Computed values

Within r²SCAN, Na3Fe2Cl8 (space group C2/m, no. 12) is found to have a Curie–Weiss temperature of 4.8 K.
Co3F8·2H2O (space group P-1, no. 2) was studied in r2SCAN+U, where its Curie–Weiss temperature equals -415 K.
Within r2SCAN+U, BaAg2NiF6 (space group P21/c) is found to have a Curie–Weiss temperature of -0.51 K.
C8H16CuN8Pt (space group P-1) was studied in r2SCAN+rVV10, where its Curie–Weiss temperature equals 0.035 K.
Within r²SCAN, Na3Sc2TiS6 (space group C2/m, no. 12) is found to have a Curie–Weiss temperature of -7.4 K.
Within r²SCAN, Sc3Zr3FeTe2 (space group P-62m, no. 189) (remark: With all its spins parallel, the crystal lies 32 meV per spin above this order in r2SCAN, which is far more than in the model. So its spins don't follow the model, and none of these values can be relied on) is found to have a Curie–Weiss temperature of 509 K.
RbCrIO6 (space group C2) was studied in r²SCAN, where its Curie–Weiss temperature equals -35 K.
Within r2SCAN+U, MnAs2O7 (space group P2_1, no. 4) (remark: Some of its fitted couplings may be false, so none of these values can be relied on) is found to have a Curie–Weiss temperature of -5.0 K.
Within r²SCAN, HfTi4In (space group Cmmm) is found to have a Curie–Weiss temperature of -338 K.
Within r2SCAN+U, Ba2CrSnO6 (space group I4/mmm) is found to have a Curie–Weiss temperature of -16 K.
2H-chromium diselenide was studied in r²SCAN, where its Curie–Weiss temperature equals -936 K.
Sr3NiPtO6 (space group R-3c) was studied in r2SCAN+U, where its Curie–Weiss temperature equals -3.9 K.